Task: estimate the LC-ωPBE-D3(BJ)/SMD//B3LYP-D4 result for the GeHF$_{2}$-SiH$_{3}$ + HO$_{2}$⁻ reaction in aqueous solution (Ge–Si bond oxidation, SiGe cluster model) (3 extra explicit H2O, [etchant] = 1 M, multistep oxidation pathway) (remark: this method missed its lab check; the change with temperature is unreliable; ωB97M-V's barriers for Ge and SiGe are far above those from measured etch rates).
Answer: log10 of the per-bond transition state theory rate in s⁻¹ at 80 °C in 1 M etchant 2.0

Task: estimate the ωB97M-V/C-PCM//B3LYP-D4 result for the aqueous cleavage of the Si-O bond of Si(CH3)-O at a corner of the cage Si4O6, whose other corners bear H (a cluster model of a low-k organosilicate) by water (3 further explicit waters, in pure water, direct path with no adduct) (remark: this method missed its lab check; the change with temperature is unreliable).
Answer: log10 of the reaction rate per bond in 1/s from the Eyring equation for pure water at 80 °C -2.9 and log10 of the reaction rate per bond in 1/s from the Eyring equation for pure water at 160 °C -1.7

Task: estimate the PBE0-D3(BJ)/SMD//B3LYP-D4 result for the aqueous cleavage of the Si-Si bond of Si(OH)3-SiH2BH3⁻ (a cluster model of boron-doped silicon) by F⁻ (1 M etchant, 3 more waters treated explicitly, associative channel) (remark: this method missed its lab check; the change with temperature is unreliable; continuum solvation is poor at so high a charge).
Answer: log10 of the per-bond transition state theory rate in s⁻¹ at 80 °C in 1 M etchant -5.6

Q: What does PBE0-D3(BJ)/SMD//B3LYP-D4 give for the aqueous cleavage of the Si-O bond of Si(OH)-O at a bridgehead of the cage Si(OSiH2O)3SiH (a cluster model of SiO2) by H3PO4 (1 M etchant, 3 more waters treated explicitly, associative channel) (remark: this method missed its lab check; the change with temperature is unreliable)?
A: The log10 of the per-bond transition state theory rate in s⁻¹ at 80 °C in 1 M etchant is 0.5 and the log10 of the per-bond transition state theory rate in s⁻¹ at 160 °C in 1 M etchant is 0.6.

Task: estimate the LC-ωPBE-D3(BJ)/SMD//B3LYP-D4 result for the aqueous cleavage of the Al-O bond of AlF2(H2O)-OAl(OH)2(H2O) (a cluster model of Al2O3) by H3PO4 (3 further explicit waters, etchant at 1 mol/L, a path on which the metal first binds the new group) (remark: this method missed its lab check; the change with temperature is unreliable; the metal has fewer neighbors than in many solids, so may react far more easily than its film; the metal may hold too few waters; ωB97M-V's barriers on metals are below measured ones; forms with a further bridge, which can be much lower, were left out).
Answer: log10 of the per-bond transition state theory rate in s⁻¹ at 80 °C in 1 M etchant 7.6 and log10 of the per-bond transition state theory rate in s⁻¹ at 160 °C in 1 M etchant 8.6

Q: What does ωB97M-V/C-PCM//B3LYP-D4 give for the aqueous cleavage of the Si-N bond of Si(NH2)2F-NHSiH3 (a cluster model of silicon nitride) by HO2⁻ (keeping its O-O bond) (1 M etchant, 3 more waters treated explicitly, associative channel) (remark: this method missed its lab check; the change with temperature is unreliable; probably overstates the barrier, as another protonated group would leave first; ωB97M-V's Si-N barriers are far below those from measured etch rates)?
A: The log10 of the per-bond transition state theory rate in s⁻¹ at 80 °C in 1 M etchant is 5.3.

Task: estimate the PBE0-D3(BJ)/SMD//B3LYP-D4 result for the aqueous reaction between HF and Si(OH)$_{3}$-CH$_{2}$SiH$_{3}$ (a cluster analogue of SiC or SiCO) that breaks the Si–C linkage (1 further explicit water, etchant at 1 mol/L, dissociative path) (remark: this method missed its lab check; the change with temperature is unreliable).
Answer: log10 of the per-bond transition state theory rate in s⁻¹ at 80 °C in 1 M etchant -11.8

Q: What does ωB97M-V/C-PCM//B3LYP-D4 give for H$_{3}$PO$_{4}$-mediated hydrolytic B-O cleavage of BF$_{2}$-OSi(OH)$_{3}$ (a cluster representing borosilicate glass) in water (1 M etchant, 3 more waters treated explicitly, associative channel) (remark: this method missed its lab check; the change with temperature is unreliable)?
A: The log10 of the per-bond transition state theory rate in s⁻¹ at 80 °C in 1 M etchant is 8.0 and the log10 of the per-bond transition state theory rate in s⁻¹ at 160 °C in 1 M etchant is 7.8.

Q: What does LC-ωPBE-D3(BJ)/SMD//B3LYP-D4 give for the aqueous cleavage of the Si-Br bond of SiH(SiH3)2-Br (a cluster model of silicon after a halogen's etch) by HF2⁻ (3 further explicit waters, etchant at 1 mol/L, associative path) (remark: this method missed its lab check; the change with temperature is unreliable)?
A: The log10 of the per-bond transition state theory rate in s⁻¹ at 80 °C in 1 M etchant is 2.8.

Q: What does LC-ωPBE-D3(BJ)/SMD//B3LYP-D4 give for the Si–Si bond-breaking reaction of NH$_{4}$⁺/F⁻ with SiH(SiH$_{3}$)$_{2}$-SiH$_{3}$, a cluster model for silicon, in water (3 extra explicit H2O, [preassociated etchant] = 1 M, associative mechanism) (remark: this method missed its lab check; the change with temperature is unreliable)?
A: The log10 of the Eyring rate constant per bond (s⁻¹) at 80 °C and 1 M preassociated etchant is -9.2.

Q: What does ωB97M-V/C-PCM//B3LYP-D4 give for the aqueous cleavage of the Si-O bond of Si(OH)3-OH by H2O2 (keeping its O-O bond) (1 M etchant, 3 more waters treated explicitly, associative channel) (remark: this method missed its lab check; the change with temperature is unreliable)?
A: The log10 of the per-bond transition state theory rate in s⁻¹ at 80 °C in 1 M etchant is -0.4.

Q: What does LC-ωPBE-D3(BJ)/SMD//B3LYP-D4 give for the aqueous cleavage of the Sn-O bond of Sn(OH)3-OGa(OH)2(H2O) (a cluster model of an oxide of In, Ga, Zn or Sn, such as IGZO or ITO) by HCl (3 further explicit waters, etchant at 1 mol/L, its parts already together, a path on which the metal first binds the new group) (remark: this method missed its lab check; the change with temperature is unreliable; the metal has fewer neighbors than in many solids, so may react far more easily than its film; the metal may hold too few waters; ωB97M-V's barriers on metals are below measured ones; forms with a further bridge, which can be much lower, were left out)?
A: The log10 of the Eyring rate constant per bond (s⁻¹) at 80 °C and 1 M preassociated etchant is 5.5.

Q: What does ωB97M-V/C-PCM//B3LYP-D4 give for the aqueous cleavage of the Ge-Cl bond of Ge(OH)3-Cl by HF with H3O⁺ (3 extra explicit H2O, [preassociated etchant] = 1 M, associative mechanism) (remark: this method missed its lab check; the change with temperature is unreliable)?
A: The log10 of the Eyring rate constant per bond (s⁻¹) at 80 °C and 1 M preassociated etchant is 2.0.

Q: What does ωB97M-V/C-PCM//B3LYP-D4 give for the aqueous cleavage of the In-O bond of In(OH)2(H2O)-OSi(OH)3 (a cluster model of a silicate of In) by acid hydrolysis with H3O⁺ (hydrolytic pathway, 1 M etchant, 3 added explicit waters) (remark: this method missed its lab check; the change with temperature is unreliable; the metal has fewer neighbors than in many solids, so may react far more easily than its film; the metal may hold too few waters; ωB97M-V's barriers on metals are below measured ones; forms with a further bridge, which can be much lower, were left out)?
A: The log10 of the per-bond transition state theory rate in s⁻¹ at 80 °C in 1 M etchant is 5.3 and the log10 of the per-bond transition state theory rate in s⁻¹ at 160 °C in 1 M etchant is 6.5.

Q: What does PBE0-D3(BJ)/SMD//B3LYP-D4 give for F⁻-induced Si–O bond scission in the SiO$_{2}$ model cluster Si(OH)$_{3}$-OSiH$_{3}$ in water (1 M etchant, 2 more waters treated explicitly, associative channel) (remark: this method missed its lab check; the change with temperature is unreliable)?
A: The log10 of the per-bond transition state theory rate in s⁻¹ at 80 °C in 1 M etchant is 4.8.

Q: What does LC-ωPBE-D3(BJ)/SMD//B3LYP-D4 give for Si-Si bond breaking in Si(SiH$_{3}$)(SnH$_{3}$)(OH)-SiH$_{3}$ (cluster model of SiGeSn, etchant: HF, solvent: water) (1 M etchant, 3 more waters treated explicitly, associative channel) (remark: this method missed its lab check; the change with temperature is unreliable; a structure keeps a stray imaginary mode)?
A: The log10 of the per-bond transition state theory rate in s⁻¹ at 80 °C in 1 M etchant is -5.1.